We ran HSE06 on a neutral Be vacancy in Be1 Cd1 Se2 (P$\bar{4}$m2, no. 115) (32-atom cell, from the pure elements) (remark: doubtful: it includes the strain energy of another functional's geometry) and found that its E$_{form}$ is 4.12 eV. When Be6Mn8Si6O24SeS (P23) is calculated with r²SCAN (remark: not the ground state), the bulk elastic modulus is 125 GPa. When C1 Cr1 N1 Ti1 (P4mm, no. 99) is calculated with r²SCAN (remark: doubtful), the frequency of the lowest Γ-point optical mode (negative values denote imaginary frequencies) is 153.5 cm⁻¹. When the (001) surface of Tl2RuCl2Br4 (C2/m) (17.5 Å film) is calculated with HSE06, the magnetization M is 0.22 Bohr magnetons per atom. When a (10-10) film of Nb6CN2 (about 9 Å thick (on the ordered crystal's own axes), with W for the outermost Nb) is calculated with HSE06, the computed band-gap energy is 0.00 eV. We ran PBEsol on RuIr2Co (I4/mmm) and found that its unit-cell edge length a is 3.725 Å, its unit cell dimension c is 7.463 Å, its calculated density is 17.46 g/cm3, its mean nearest-neighbour (NN) spacing is 2.634 Å and its shortest interatomic distance is 2.634 Å. When Hf5S3Se5Te2 (P3m1) is calculated with LDA, the near-Fermi-level density of states (DOS, window half-width ≈ 0.4 eV) is 0.230 states/eV per atom. We ran r2SCAN+rVV10 on the (110) surface of TaSi2C3 (Cmc21) (14.8 Å film) and found that its vacuum work function is 3.54 eV. We ran LDA on the (10$\bar{1}$1) facet of magnesium hafnate (MgHfO$_{3}$) (R$\bar{3}$, no. 148) (8.7 Å film) and found that its electron affinity χ is 3.14 eV. We ran r2SCAN+SOC on As substituting for Ge (site 1 of 3) in La2Ni3RhGe4 (C222) (1 in 12) and found that its near-Fermi-level density of states (DOS, window half-width ≈ 0.4 eV) is 0.591 states/eV per atom. We ran r2SCAN+SOC on TaNb2Mo5C8 (Pm) (remark: doubtful: it includes the strain energy of another functional's geometry) and found that its E$_{mix}$ (ref. Ta$_{3}$NbC$_{4}$ and NbMo$_{3}$C$_{4}$, both Fmm2) is -0.048 meV per atom. When Ag3 Ga2 La1 O6 (C2/m, no. 12) is calculated with SevenNet-0 (machine-learned potential), the formation energy from the elements is -1.50 eV per atom. We ran PBEsol on a S-on-Cl substitution in a sheet of As1 Ca1 Cl1 Zn1 (1 in 8) and found that its substitution energy E$_{sub}$ is 2.10 eV. When Al1 Cr3 Hf2 (R$\bar{3}$m, no. 166) is calculated with HSE06, the near-Fermi-level density of states (DOS, window half-width ≈ 0.4 eV) is 0.723 states/eV per atom. We ran PBEsol on the Cu2 Mg1 Pd3 (10$\bar{1}$0) surface (P$\bar{3}$m1, no. 164) (14.7 Å film) and found that its near-Fermi-level density of states (DOS, window half-width ≈ 0.2 eV) is 0.271 states/eV per atom. When Ga3 Hf3 Sb3 Ti7 (P$\bar{6}$2m, no. 189) is calculated with r²SCAN, the unit-cell edge length a is 7.964 Å and the unit cell dimension c is 5.349 Å. We ran r²SCAN on the Cd1 Ga2 Hf1 O6 (10$\bar{1}$0) surface (P$\bar{3}$m1, no. 164) (8.9 Å film) and found that its surface energy σ is 0.74 J/m^2. We ran MACE-MPA-0 (machine-learned potential) on a neutral Ca vacancy in Ca2 H4 Pd1 (I4/mmm, no. 139) (35-atom cell, from the pure elements) and found that its E$_{form}$ is 4.49 eV. When the Au1 C2 Rb1 (110) surface (P4/mmm, no. 123) (9.5 Å film) is calculated with r²SCAN, the electron affinity χ is 2.54 eV. When the Nb1 O4 V1 (001) surface (P2/c, no. 13) (5.0 Å film) is calculated with v2-sregTM, the maximum site-projected spin moment is 1.725 Bohr magnetons. We ran B3PW91 on neutral antisite Te on the Pb sublattice in O8 Pb2 Te1 U1 (P2$_{1}$/c, no. 14) (24-atom cell) (remark: doubtful) and found that its computed largest energy gap near the Fermi level is 1.909 eV. When Cl substituting for O in Sc2AsO (R-3m) (14.3% Cl) is calculated with HSE06, the near-Fermi-level density of states (DOS, window half-width ≈ 0.4 eV) is 0.286 states/eV per atom. We ran optPBE-vdW on the Co1 Rh1 Ta1 Zn1 (110) surface (F$\bar{4}$3m, no. 216) (6.4 Å film) and found that its near-Fermi-level density of states (DOS, window half-width ≈ 0.2 eV) is 0.707 states/eV per atom and its maximum site-projected spin moment is 0.000 Bohr magnetons. When the (110) surface of HfTi2C3 (I4/mmm) (13.3 Å film) is calculated with HSEsol, the near-Fermi-level density of states (DOS, window half-width ≈ 0.2 eV) is 0.106 states/eV per atom. We ran PBEsol on a Cu-on-Au substitution in Au1 Pd3 Zn4 (P4/mmm, no. 123) (1 in 4) and found that its substitution energy E$_{sub}$ is 0.31 eV. We ran HSE06 on the (001) surface of Hf2ZrCN2 (Immm) (9.7 Å film) and found that its near-Fermi-level density of states (DOS, window half-width ≈ 0.2 eV) is 0.375 states/eV per atom. When Fe substituting for Ga (site 1 of 3) in Ga7AlAs8 (Fmm2) (1 in 21) is calculated with revM06, the computed largest energy gap near the Fermi level is 2.869 eV, the computed highest occupied to lowest unoccupied eigenvalue gap is 2.869 eV, the net magnetic moment of the simulation cell (spin only) is 5 Bohr magnetons and the maximum site-projected spin moment is 3.826 Bohr magnetons. When the (001) surface of PbO (P212121) (13.0 Å film) is calculated with HISS, the ionization potential is 5.53 eV. We ran WC on an Ag-on-Rh substitution in Rh1 Si2 Y2 (C2/m, no. 12) (1 in 6) and found that its near-Fermi-level density of states (DOS, window half-width ≈ 0.4 eV) is 0.635 states/eV per atom. When RbKNaLiTe2 (Pmm2) is calculated with PET-OMat-S (machine-learned potential), the E$_{mix}$ (ref. K$_{2}$NaLiTe$_{2}$ and Rb$_{2}$NaLiTe$_{2}$, both P$\bar{4}$m2) is 3.130 meV per atom. We ran LDA on an Al-on-Ni substitution (site 5 of 5) in Co3 Cu2 Ni5 (P3m1, no. 156) (20% Al) and found that its near-Fermi-level density of states (DOS, window half-width ≈ 0.4 eV) is 1.139 states/eV per atom, its DOS spin polarization near E$_{F}$ is -57.63 % and its maximum site-projected spin moment is 1.659 Bohr magnetons. We ran PBEsol on Cd1 Se1 Te2 Zn2 (I$\bar{4}$m2, no. 119) and found that its frequency of the lowest Γ-point optical mode (negative values denote imaginary frequencies) is 38.39 cm⁻¹.